Computed values

pristine W(110), reaction Hf(NMe2)4 → Hf(NMe2)3* + NMe2* (Hf(NMe2)4 = tetrakis(dimethylamido)hafnium) at a full inhibitor layer of octylphosphonic acid (bound by OctPO3H2 → PC8H18O3* + ½ H2; 5.4 per nm²), 1.48 nm² supercell, gas pressure 10 Pa
functional: transition-state theory on optB88-vdW//r²SCAN+rVV10
remark: not checked against measurements; a surface atom is drawn up, over an unknown barrier; from a constrained structure, not a true saddle; its electronic state is in doubt; the inhibitors move aside, over an unknown barrier; with estimated vibrations
log10 of the rate constant of the reaction from the adsorbed state in s⁻¹ (250 °C): -140.3